First-principles data

LC-ωPBE-D3(BJ)/SMD//B3LYP-D4 run on B-O hydrolysis step in the dissolution of borosilicate glass by liquid water (cluster model B(OH)2-OSi(OH)3), no further explicit solvent waters, etchant at 1 M, direct pathway, no adduct (remark: this method missed its lab check) finished: Gibbs energy change ΔG for forming the prereaction complex from the separated reactants at 25 °C = 10.8 kJ mol⁻¹, free energy of the activated complex relative to the isolated reactants, new B-O bond forming as an old B-O bond breaks with H transfer, 25 °C = 144.2 kJ mol⁻¹, relative free energy of the product complex (PC) at 25 °C, with the sum of the isolated reactants set to zero = 9.5 kJ mol⁻¹
PBE0-D3(BJ)/SMD//B3LYP-D4 run on aqueous etching reaction in which HF acts with H3PO4 to split the Si–N bond of Si(NH2)(OH)2-NHSiH3 (a model cluster for Si3N4), 3 additional explicit water molecules, 1 M preassociated etchant, associative pathway (remark: this method missed its lab check) finished: Gibbs energy change ΔG for forming the prereaction complex from the separated reactants at 25 °C = -21.0 kJ mol⁻¹, Gibbs free energy change at 25 °C from the separated reactants to transition state 1 (Si-O bond-forming step) = 8.4 kJ mol⁻¹, ΔG of the first intermediate (adduct) vs. separated reactants at 25 °C = -15.3 kJ mol⁻¹, Gibbs energy ΔG of transition state 2 (transfer of hydrogen) relative to the infinitely separated reactants at 25 °C = -11.0 kJ mol⁻¹, second-intermediate free energy referenced to the free reactants (adduct, 25 °C) = -40.2 kJ mol⁻¹, ΔG‡ of TS3 for Si–F formation with H transfer at 25 °C, measured from the separated reactants = 1.8 kJ mol⁻¹
PBE0-D3(BJ)/SMD//B3LYP-D4 run on breaking of the Si-N bond by F⁻(aq) in silicon nitride modeled as the cluster Si(NH2)3-NH2, 6 extra explicit H2O, [etchant] = 1 M, associative pathway (remark: this method missed its lab check) finished: Gibbs energy change ΔG for forming the prereaction complex from the separated reactants at 25 °C = 4.0 kJ mol⁻¹, Gibbs free energy change at 25 °C from the separated reactants to transition state 1 (Si-F bond-forming step) = 42.1 kJ mol⁻¹, ΔG of the first intermediate (adduct) vs. separated reactants at 25 °C = 31.1 kJ mol⁻¹, Gibbs energy ΔG of transition state 2 (transfer of hydrogen) relative to the infinitely separated reactants at 25 °C = 23.5 kJ mol⁻¹, second-intermediate free energy referenced to the free reactants (adduct, 25 °C) = 9.1 kJ mol⁻¹, free energy of the third transition state (Si-N bond breaking) with respect to the isolated reactants at 25 °C = 32.3 kJ mol⁻¹
ωB97M-V/SMD//B3LYP-D4 run on cleavage of the Si–N bond of the silicon nitride cluster model Si(OH)3-NHSi(NH2)3 by HF in aqueous solution, 3 extra explicit H2O, [etchant] = 1 M, associative pathway (remark: this method missed its lab check) finished: Gibbs energy change ΔG for forming the prereaction complex from the separated reactants at 25 °C = -14.8 kJ mol⁻¹, Gibbs free energy change at 25 °C from the separated reactants to transition state 1 (Si-F bond-forming step) = 30.3 kJ mol⁻¹, Gibbs free energy change for forming the intermediate adduct from the separated reactants at 25 °C = -14.6 kJ mol⁻¹, free energy of the second transition state (Si–N bond breaking) relative to the isolated reactants at 25 °C = -10.0 kJ mol⁻¹, relative free energy of the product complex (PC) at 25 °C, with the sum of the isolated reactants set to zero = -32.5 kJ mol⁻¹
ωB97M-V/C-PCM//B3LYP-D4 run on H3PO4-mediated Si–Ge bond hydrolysis in SiH3–GeH3 (SiGe cluster model) in water, microsolvated by 3 additional H2O, c(etchant) = 1 mol/L, direct path without an adduct (remark: this method missed its lab check) finished: Gibbs energy change ΔG for forming the prereaction complex from the separated reactants at 25 °C = 35.6 kJ mol⁻¹, free energy of activation for the first step (Si–O bond formation with Si–Ge bond scission and H transfer) measured from the separated reactants at 25 °C = 127.9 kJ mol⁻¹, Gibbs free energy of the intermediate (bond cleaved, new group on the central atom) relative to the separated reactants at 25 °C = 113.9 kJ mol⁻¹, relative free energy of the product complex (PC) at 25 °C, with the sum of the isolated reactants set to zero = -23.7 kJ mol⁻¹
ωB97M-V/C-PCM//B3LYP-D4 run on aqueous Ge-O scission with HF2⁻ as the etching species (Ge(OH)3-OGe(OH)3 cluster for GeO2), 2 extra explicit H2O, [etchant] = 1 M, associative pathway (remark: this method missed its lab check) finished: Gibbs energy change ΔG for forming the prereaction complex from the separated reactants at 25 °C = -7.6 kJ mol⁻¹, G_rel of the Ge–F bond-forming, H-transfer transition state TS1 (25 °C, zero at separated reactants) = -1.0 kJ mol⁻¹, Gibbs free energy change for forming the intermediate adduct from the separated reactants at 25 °C = -11.8 kJ mol⁻¹, ΔG(TS2, Ge–O cleavage + H transfer) vs. separated reactants at 25 °C = 6.7 kJ mol⁻¹, relative free energy of the product complex (PC) at 25 °C, with the sum of the isolated reactants set to zero = -32.2 kJ mol⁻¹
LC-ωPBE-D3(BJ)/SMD//B3LYP-D4 run on the aqueous cleavage of the Ge-O bond of GeH3-OH by OH⁻, 3 further explicit waters, etchant at 1 mol/L, associative path (remark: this method missed its lab check) finished: Gibbs energy change ΔG for forming the prereaction complex from the separated reactants at 25 °C = 17.0 kJ mol⁻¹, G_rel of the Ge–O bond-forming, H-transfer transition state TS1 (25 °C, zero at separated reactants) = 42.9 kJ mol⁻¹, Gibbs free energy change for forming the intermediate adduct from the separated reactants at 25 °C = 38.0 kJ mol⁻¹, ΔG(TS2, Ge–O cleavage + H transfer) vs. separated reactants at 25 °C = 43.4 kJ mol⁻¹, relative free energy of the product complex (PC) at 25 °C, with the sum of the isolated reactants set to zero = 15.6 kJ mol⁻¹
r²SCAN-D4/SMD//B3LYP-D4 run on aqueous Sc-N scission with OH⁻ as the etching species (Sc(OH)F(H2O)-NHSc(OH)2(H2O) cluster for ScN), hydrolysis reaction, 3 additional explicit waters, etchant concentration 1 mol/L (remark: this method missed its lab check; includes the metal's uptake of water; the metal may hold too few waters; forms with a further bridge, which can be much lower, were left out) finished: Gibbs energy change ΔG for forming the prereaction complex from the separated reactants at 25 °C = -92.8 kJ mol⁻¹, Gibbs energy of the transition state relative to the separated reactants (Sc-N breaking and H transfer, 25 °C) = -50.3 kJ mol⁻¹, relative free energy of the product complex (PC) at 25 °C, with the sum of the isolated reactants set to zero = -151.3 kJ mol⁻¹
r²SCAN-D4/SMD//B3LYP-D4 run on the aqueous oxidation of the Si-C bond of Si(OH)2F-CH3 (a cluster model of a low-k organosilicate) by H2O2 with F⁻, 3 further explicit waters, etchant at 1 mol/L, its parts already together, multistep oxidation (remark: this method missed its lab check) finished: Gibbs energy change ΔG for forming the prereaction complex from the separated reactants at 25 °C = -4.1 kJ mol⁻¹, free energy of activation from the separated reactants to the first transition state at 25 °C (Si–O bond formation with 2 hydrogen transfers) = 49.1 kJ mol⁻¹, Gibbs free energy change for forming the intermediate adduct from the separated reactants at 25 °C = 45.6 kJ mol⁻¹, free energy of the second transition state with respect to the isolated reactants, C–O bond making, Si–C bond breaking, O–O bond breaking and H transfer, 25 °C = 88.7 kJ mol⁻¹, relative free energy of the product complex (PC) at 25 °C, with the sum of the isolated reactants set to zero = -328.3 kJ mol⁻¹
ωB97M-V/SMD//B3LYP-D4 run on the aqueous cleavage of the Si-N bond of SiF3-NHSi(NH2)3 (a cluster model of silicon nitride) by water (helped by H3PO4), 3 further explicit waters, etchant at 1 mol/L, associative path (remark: this method missed its lab check) finished: Gibbs energy change ΔG for forming the prereaction complex from the separated reactants at 25 °C = -3.5 kJ mol⁻¹, Gibbs free energy change at 25 °C from the separated reactants to transition state 1 (Si-O bond-forming step) = 11.1 kJ mol⁻¹, ΔG of the first intermediate (adduct) vs. separated reactants at 25 °C = -2.2 kJ mol⁻¹, Gibbs energy ΔG of transition state 2 (transfer of hydrogen) relative to the infinitely separated reactants at 25 °C = 3.8 kJ mol⁻¹, second-intermediate free energy referenced to the free reactants (adduct, 25 °C) = -43.2 kJ mol⁻¹, Gibbs free energy of TS3 (H transfer) relative to the separated reactants at 25 °C = -22.3 kJ mol⁻¹
PBE0-D3(BJ)/SMD//B3LYP-D4 run on the aqueous oxidation of the Si-H bond of Si(SiH3)F2-H (a cluster model of silicon) by H2O2 with HF, 3 further explicit waters, etchant at 1 mol/L, its parts already together, multistep oxidation (remark: this method missed its lab check) finished: Gibbs energy change ΔG for forming the prereaction complex from the separated reactants at 25 °C = 22.4 kJ mol⁻¹, Gibbs free energy change for forming the intermediate adduct from the separated reactants at 25 °C = 32.7 kJ mol⁻¹, Gibbs free energy of TS2 (H–O formation, Si–H and O–O cleavage, H transfer) relative to the separated reactants at 25 °C = 70.2 kJ mol⁻¹, relative free energy of the product complex (PC) at 25 °C, with the sum of the isolated reactants set to zero = -446.9 kJ mol⁻¹
r²SCAN-D4/SMD//B3LYP-D4 run on aqueous etching reaction in which HF acts with HCl to split the Si–N bond of Si(NHSiH3)2(NH2)-NHSiH3 (a model cluster for Si3N4), 3 additional explicit water molecules, 1 M preassociated etchant, associative pathway (remark: this method missed its lab check) finished: Gibbs energy change ΔG for forming the prereaction complex from the separated reactants at 25 °C = -32.2 kJ mol⁻¹, G_rel of the Si–F bond-forming, H-transfer transition state TS1 (25 °C, zero at separated reactants) = -10.7 kJ mol⁻¹, ΔG of the first intermediate (adduct) vs. separated reactants at 25 °C = -53.2 kJ mol⁻¹, Gibbs energy ΔG of transition state 2 (transfer of hydrogen) relative to the infinitely separated reactants at 25 °C = -51.5 kJ mol⁻¹, second-intermediate free energy referenced to the free reactants (adduct, 25 °C) = -76.8 kJ mol⁻¹, Int3 adduct free energy vs. free reactants (25 °C) = -74.6 kJ mol⁻¹
ωB97M-V/SMD//B3LYP-D4 run on water attack on cluster-modeled SiGe (Si(OH)F2-GeH3) with Si-Ge bond rupture in aqueous solution, neat H₂O, associative path, 3 added explicit H₂O (remark: this method missed its lab check) finished: Gibbs energy change ΔG for forming the prereaction complex from the separated reactants at 25 °C = 14.7 kJ mol⁻¹, free energy of activation from the separated reactants to the first transition state at 25 °C (Si–O bond formation with 2 hydrogen transfers) = 51.5 kJ mol⁻¹, ΔG of the first intermediate (adduct) vs. separated reactants at 25 °C = 32.6 kJ mol⁻¹, free energy of the second transition state (Si–Ge bond breaking) relative to the isolated reactants at 25 °C = 69.6 kJ mol⁻¹, ΔG of the second intermediate vs. separated reactants (bond broken, new group bound to the center, 25 °C) = 53.3 kJ mol⁻¹, relative free energy of the product complex (PC) at 25 °C, with the sum of the isolated reactants set to zero = -89.4 kJ mol⁻¹
LC-ωPBE-D3(BJ)/SMD//B3LYP-D4 run on aqueous Si-O scission with HF2⁻ as the etching species (SiH(GeH3)2-OH cluster for SiGe), 3 extra explicit H2O, [etchant] = 1 M, associative pathway (remark: this method missed its lab check) finished: Gibbs energy change ΔG for forming the prereaction complex from the separated reactants at 25 °C = 20.7 kJ mol⁻¹, Gibbs free energy change at 25 °C from the separated reactants to transition state 1 (Si-F bond-forming step) = 62.3 kJ mol⁻¹, Gibbs free energy change for forming the intermediate adduct from the separated reactants at 25 °C = 38.5 kJ mol⁻¹, free energy of the second transition state (Si–O bond breaking and 2 hydrogen transfers) with respect to the isolated reactants at 25 °C = 48.4 kJ mol⁻¹, relative free energy of the product complex (PC) at 25 °C, with the sum of the isolated reactants set to zero = 6.4 kJ mol⁻¹
ωB97M-V/C-PCM//B3LYP-D4 run on the aqueous cleavage of the Si-Ge bond of Si(GeH3)(OH)F-GeH3 (a cluster model of SiGe) by OH⁻, 3 further explicit waters, etchant at 1 mol/L, associative path (remark: this method missed its lab check) finished: Gibbs energy change ΔG for forming the prereaction complex from the separated reactants at 25 °C = -29.6 kJ mol⁻¹, free energy of activation from the separated reactants to the first transition state at 25 °C (Si–O bond formation with 2 hydrogen transfers) = 11.5 kJ mol⁻¹, ΔG of the first intermediate (adduct) vs. separated reactants at 25 °C = -33.4 kJ mol⁻¹, free energy of the second transition state (Si–Ge bond breaking) relative to the isolated reactants at 25 °C = -33.6 kJ mol⁻¹, ΔG of the second intermediate vs. separated reactants (bond broken, new group bound to the center, 25 °C) = -58.0 kJ mol⁻¹, Gibbs free energy of TS3 (H transfer) relative to the separated reactants at 25 °C = -50.3 kJ mol⁻¹
ωB97M-V/SMD//B3LYP-D4 run on the aqueous cleavage of the Ge-O bond of Ge(OH)3-OSiH3 (a cluster model of SiGe's oxide) by HF, 4 further explicit waters, etchant at 1 mol/L, associative path (remark: this method missed its lab check) finished: Gibbs energy change ΔG for forming the prereaction complex from the separated reactants at 25 °C = 24.2 kJ mol⁻¹, Gibbs free energy change at 25 °C from the separated reactants to transition state 1 (Ge-F bond-forming step) = 38.9 kJ mol⁻¹, ΔG of the first intermediate (adduct) vs. separated reactants at 25 °C = 21.7 kJ mol⁻¹, Gibbs energy ΔG of transition state 2 (transfer of hydrogen) relative to the infinitely separated reactants at 25 °C = 23.7 kJ mol⁻¹, second-intermediate free energy referenced to the free reactants (adduct, 25 °C) = 22.6 kJ mol⁻¹, free energy of the third transition state (Ge-O bond breaking) with respect to the isolated reactants at 25 °C = 29.9 kJ mol⁻¹
ωB97M-V/SMD//B3LYP-D4 run on solution-phase (water) cleavage of Si-H in cluster SiH(GeH3)2-H representing SiGe, by HF accompanied by H3O⁺, explicit solvation by 3 extra waters, 1 molar etchant in preassociated form, direct channel, not via an adduct (remark: this method missed its lab check) finished: Gibbs energy change ΔG for forming the prereaction complex from the separated reactants at 25 °C = 30.1 kJ mol⁻¹, free energy barrier measured from the isolated reactants at 25 °C for forming Si–F and breaking Si–H with 3 H transfers = 100.6 kJ mol⁻¹, relative free energy of the product complex (PC) at 25 °C, with the sum of the isolated reactants set to zero = -35.2 kJ mol⁻¹
r²SCAN-D4/SMD//B3LYP-D4 run on H3PO4-aided aqueous hydrolysis of Si-O in Si(C6H5)(OH)2-OSiH3, a cluster model of a low-κ film or a silane monolayer, 3 extra explicit H2O, [etchant] = 1 M, associative pathway (remark: this method missed its lab check) finished: Gibbs energy change ΔG for forming the prereaction complex from the separated reactants at 25 °C = 9.8 kJ mol⁻¹, Gibbs free energy change at 25 °C from the separated reactants to transition state 1 (Si-O bond-forming step) = 74.8 kJ mol⁻¹, ΔG of the first intermediate (adduct) vs. separated reactants at 25 °C = 61.6 kJ mol⁻¹, second-intermediate free energy referenced to the free reactants (adduct, 25 °C) = 73.8 kJ mol⁻¹, relative free energy of the product complex (PC) at 25 °C, with the sum of the isolated reactants set to zero = 25.2 kJ mol⁻¹
ωB97M-V/C-PCM//B3LYP-D4 run on H3O⁺-promoted hydrolysis in water of the Sn-O bond in SnF3-OSi(OH)3, a cluster model of tin silicate, hydrolysis reaction, 3 additional explicit waters, etchant concentration 1 mol/L (remark: this method missed its lab check; includes the metal's uptake of water; the metal may hold too few waters; forms with a further bridge, which can be much lower, were left out) finished: Gibbs energy change ΔG for forming the prereaction complex from the separated reactants at 25 °C = -83.4 kJ mol⁻¹, activation free energy ΔG‡ for breaking the Sn-O bond at 25 °C (referenced to infinitely separated reactants) = -41.8 kJ mol⁻¹, relative free energy of the product complex (PC) at 25 °C, with the sum of the isolated reactants set to zero = -72.9 kJ mol⁻¹
LC-ωPBE-D3(BJ)/SMD//B3LYP-D4 run on the aqueous cleavage of the W-N bond of WO2(OH)-NHWO2OH (a cluster model of the oxidised surface of a nitride of W) by water, 3 further explicit waters, in pure water, hydrolysis (remark: this method missed its lab check; includes the metal's uptake of water; the metal may hold too few waters; forms with a further bridge, which can be much lower, were left out) finished: Gibbs energy change ΔG for forming the prereaction complex from the separated reactants at 25 °C = -63.6 kJ mol⁻¹, activation free energy ΔG‡ for breaking the W-N bond at 25 °C (referenced to infinitely separated reactants) = -33.8 kJ mol⁻¹, relative free energy of the product complex (PC) at 25 °C, with the sum of the isolated reactants set to zero = -110.9 kJ mol⁻¹
ωB97M-V/C-PCM//B3LYP-D4 run on aqueous Sc-N scission with HF2⁻ as the etching species (ScCl2(H2O)-NHSc(OH)2(H2O) cluster for ScN), 3 additional explicit H₂O, etchant at 1 mol L⁻¹, path starting with binding of the new group at the metal center (remark: this method missed its lab check; includes the metal's uptake of water; the metal may hold too few waters; forms with a further bridge, which can be much lower, were left out) finished: Gibbs energy change ΔG for forming the prereaction complex from the separated reactants at 25 °C = -136.3 kJ mol⁻¹, Gibbs free energy change at 25 °C from the separated reactants to transition state 1 (Sc-F bond-forming step) = -101.6 kJ mol⁻¹, relative Gibbs energy of intermediate 1 (bond intact, new group other than H2O on the metal center, 25 °C, separated reactants = 0) = -188.9 kJ mol⁻¹, ΔG_TS2 relative to the free reactants (Sc-F bond forming, T = 25 °C) = -134.9 kJ mol⁻¹, Gibbs free energy change at 25 °C from the separated reactants to the second intermediate, with the bond intact and a new non-water ligand on the metal center = -209.3 kJ mol⁻¹, relative free energy of the product complex (PC) at 25 °C, with the sum of the isolated reactants set to zero = -280.1 kJ mol⁻¹
PBE0-D3(BJ)/SMD//B3LYP-D4 run on aqueous In-N scission with HF2⁻ as the etching species (In(OH)2(H2O)-NHIn(OH)2(H2O) cluster for InN), 3 additional explicit H₂O, etchant at 1 mol L⁻¹, path starting with binding of the new group at the metal center (remark: this method missed its lab check; includes the metal's uptake of water; the metal may hold too few waters; forms with a further bridge, which can be much lower, were left out) finished: Gibbs energy change ΔG for forming the prereaction complex from the separated reactants at 25 °C = -33.5 kJ mol⁻¹, ΔG_TS2 relative to the free reactants (In-F bond forming, T = 25 °C) = -22.9 kJ mol⁻¹, free energy of the third transition state (In-N bond breaking) with respect to the isolated reactants at 25 °C = 9.5 kJ mol⁻¹
r²SCAN-D4/SMD//B3LYP-D4 run on water attack on cluster-modeled CdTe (Cd(OH)(H2O)2-TeH) with Cd-Te bond rupture in aqueous solution, pure-water hydrolysis, 3 explicit water molecules added (remark: this method missed its lab check; a structure keeps a stray imaginary mode; includes the metal's uptake of water; the metal may hold too few waters) finished: Gibbs energy change ΔG for forming the prereaction complex from the separated reactants at 25 °C = -15.4 kJ mol⁻¹, activation free energy ΔG‡ for breaking the Cd-Te bond at 25 °C (referenced to infinitely separated reactants) = 46.8 kJ mol⁻¹, relative free energy of the product complex (PC) at 25 °C, with the sum of the isolated reactants set to zero = 40.1 kJ mol⁻¹
ωB97M-V/SMD//B3LYP-D4 run on N(CH3)4⁺-assisted Si–Ge cleavage by aqueous OH⁻ in the SiH3-GeH3 model of SiGe, 3 additional explicit water molecules, 1 M preassociated etchant, associative pathway (remark: this method missed its lab check) finished: Gibbs energy change ΔG for forming the prereaction complex from the separated reactants at 25 °C = 24.9 kJ mol⁻¹, Gibbs free energy change at 25 °C from the separated reactants to transition state 1 (Si-O bond-forming step) = 45.9 kJ mol⁻¹, ΔG of the first intermediate (adduct) vs. separated reactants at 25 °C = 12.0 kJ mol⁻¹, ΔG of the second intermediate vs. separated reactants (bond broken, new group bound to the center, 25 °C) = -1.8 kJ mol⁻¹, Gibbs free energy of TS3 (H transfer) relative to the separated reactants at 25 °C = 9.8 kJ mol⁻¹, relative free energy of the product complex (PC) at 25 °C, with the sum of the isolated reactants set to zero = -67.1 kJ mol⁻¹
LC-ωPBE-D3(BJ)/SMD//B3LYP-D4 run on aqueous Si-O scission with HF2⁻ as the etching species (Si(OH)2F-OSi(OH)3 cluster for SiO2), no additional explicit waters, 1 M etchant, associative pathway (remark: this method missed its lab check; with so few waters the separated reactants lie too high, so the etchant seems too reactive) finished: Gibbs energy change ΔG for forming the prereaction complex from the separated reactants at 25 °C = -8.7 kJ mol⁻¹, Gibbs free energy change at 25 °C from the separated reactants to transition state 1 (Si-F bond-forming step) = 12.8 kJ mol⁻¹, Gibbs free energy change for forming the intermediate adduct from the separated reactants at 25 °C = -5.7 kJ mol⁻¹, ΔG(TS2, Si–O cleavage + H transfer) vs. separated reactants at 25 °C = 31.3 kJ mol⁻¹, relative free energy of the product complex (PC) at 25 °C, with the sum of the isolated reactants set to zero = -23.1 kJ mol⁻¹
LC-ωPBE-D3(BJ)/SMD//B3LYP-D4 run on the aqueous cleavage of the Sn-O bond of Sn(OH)3-OIn(OH)2(H2O) (a cluster model of an oxide of In, Ga, Zn or Sn, such as IGZO or ITO) by HF2⁻, 3 further explicit waters, etchant at 1 mol/L, a path on which the metal first binds the new group (remark: this method missed its lab check; includes the metal's uptake of water; the metal may hold too few waters; forms with a further bridge, which can be much lower, were left out) finished: Gibbs energy change ΔG for forming the prereaction complex from the separated reactants at 25 °C = -81.7 kJ mol⁻¹, Gibbs free energy change at 25 °C from the separated reactants to transition state 1 (Sn-F bond-forming step) = -55.4 kJ mol⁻¹, relative Gibbs energy of intermediate 1 (bond intact, new group other than H2O on the metal center, 25 °C, separated reactants = 0) = -114.1 kJ mol⁻¹, ΔG_TS2 relative to the free reactants (Sn-F bond forming, T = 25 °C) = -73.4 kJ mol⁻¹
ωB97M-V/SMD//B3LYP-D4 run on the aqueous cleavage of the Si-N bond of Si(NH2)(OH)2-NH2 (a cluster model of silicon nitride) by HF with HCl, 3 further explicit waters, etchant at 1 mol/L, its parts already together, associative path (remark: this method missed its lab check) finished: Gibbs energy change ΔG for forming the prereaction complex from the separated reactants at 25 °C = -35.8 kJ mol⁻¹, G_rel of the Si–F bond-forming, H-transfer transition state TS1 (25 °C, zero at separated reactants) = -18.0 kJ mol⁻¹, ΔG of the first intermediate (adduct) vs. separated reactants at 25 °C = -60.8 kJ mol⁻¹, TS2 free energy vs. free reactants (2 H transfers, 25 °C) = -52.3 kJ mol⁻¹, second-intermediate free energy referenced to the free reactants (adduct, 25 °C) = -55.3 kJ mol⁻¹, G(TS3, 3 H transfers) − ΣG(isolated reactants) at 25 °C = -49.8 kJ mol⁻¹
LC-ωPBE-D3(BJ)/SMD//B3LYP-D4 run on Si–Si bond of the Si cluster SiHF2–SiH3 oxidized by aqueous H2O2 in the presence of F⁻, 3 additional explicit water molecules, 1 M preassociated etchant, stepwise oxidation (remark: this method missed its lab check) finished: Gibbs energy change ΔG for forming the prereaction complex from the separated reactants at 25 °C = 18.3 kJ mol⁻¹, ΔG of the first intermediate (adduct) vs. separated reactants at 25 °C = 9.1 kJ mol⁻¹, TS2 free energy vs. free reactants (3 H transfers, 25 °C) = 30.3 kJ mol⁻¹, second-intermediate free energy referenced to the free reactants (adduct, 25 °C) = 8.2 kJ mol⁻¹, Gibbs energy of the third transition state relative to the separated reactants (Si-O forms, Si-Si breaks, O-O breaks and 3 H transfers, 25 °C) = 59.4 kJ/mol, relative free energy of the product complex (PC) at 25 °C, with the sum of the isolated reactants set to zero = -555.4 kJ mol⁻¹
r²SCAN-D4/SMD//B3LYP-D4 run on the aqueous cleavage of the Si-H bond of Si(SiH3)3-H (a cluster model of silicon) by HF2⁻, 4 further explicit waters, etchant at 1 mol/L, associative path (remark: this method missed its lab check) finished: Gibbs energy change ΔG for forming the prereaction complex from the separated reactants at 25 °C = 30.3 kJ mol⁻¹, free energy of activation from the separated reactants to the first transition state at 25 °C (Si–F bond formation with 2 hydrogen transfers) = 68.5 kJ mol⁻¹, Gibbs free energy change for forming the intermediate adduct from the separated reactants at 25 °C = 64.7 kJ mol⁻¹, ΔG(separated reactants → TS2) for Si–H bond cleavage with transfer of H at 25 °C = 82.7 kJ mol⁻¹, relative free energy of the product complex (PC) at 25 °C, with the sum of the isolated reactants set to zero = -20.4 kJ mol⁻¹
r²SCAN-D4/SMD//B3LYP-D4 run on aqueous cleavage of the Si-C bond of Si(OH)3-CH2F (a cluster model of a low-k film, as made or after a plasma) by water, neat H₂O, associative path, 3 added explicit H₂O (remark: this method missed its lab check) finished: Gibbs energy change ΔG for forming the prereaction complex from the separated reactants at 25 °C = 4.2 kJ mol⁻¹, Gibbs free energy change for forming the intermediate adduct from the separated reactants at 25 °C = 71.2 kJ mol⁻¹, Gibbs free energy of TS2 (Si–C bond cleavage with 2 H transfers) relative to the separated reactants at 25 °C = 164.0 kJ mol⁻¹, relative free energy of the product complex (PC) at 25 °C, with the sum of the isolated reactants set to zero = -102.5 kJ mol⁻¹
LC-ωPBE-D3(BJ)/SMD//B3LYP-D4 run on aqueous SiF3-Ge(SiH3)3 + HF reaction (Si–Ge cleavage, SiGe cluster model), 3 extra explicit H2O, [etchant] = 1 M, associative pathway (remark: this method missed its lab check) finished: Gibbs energy change ΔG for forming the prereaction complex from the separated reactants at 25 °C = 29.6 kJ mol⁻¹, ΔG of the first intermediate (adduct) vs. separated reactants at 25 °C = 2.5 kJ mol⁻¹, free energy of the second transition state (Si–Ge bond breaking) relative to the isolated reactants at 25 °C = 84.6 kJ mol⁻¹, ΔG of the second intermediate vs. separated reactants (bond broken, new group bound to the center, 25 °C) = 79.9 kJ mol⁻¹, relative free energy of the product complex (PC) at 25 °C, with the sum of the isolated reactants set to zero = -62.5 kJ mol⁻¹
LC-ωPBE-D3(BJ)/SMD//B3LYP-D4 run on Si–Si cleavage through H3PO4-assisted water attack on Si(SiH3)2F-SiH3 (a molecular model of silicon) in aqueous solution, 3 extra explicit H2O, [etchant] = 1 M, associative pathway (remark: this method missed its lab check) finished: Gibbs energy change ΔG for forming the prereaction complex from the separated reactants at 25 °C = 8.4 kJ mol⁻¹, free energy of activation from the separated reactants to the first transition state at 25 °C (Si–O bond formation with 2 hydrogen transfers) = 82.1 kJ mol⁻¹, ΔG of the first intermediate (adduct) vs. separated reactants at 25 °C = 67.2 kJ mol⁻¹, Gibbs free energy ΔG at 25 °C of the second transition state, in which the Si–Si bond breaks, referenced to infinitely separated reactants = 123.9 kJ mol⁻¹, ΔG of the second intermediate vs. separated reactants (bond broken, new group bound to the center, 25 °C) = 117.7 kJ mol⁻¹, G(TS3, 2 H transfers) − ΣG(isolated reactants) at 25 °C = 116.5 kJ mol⁻¹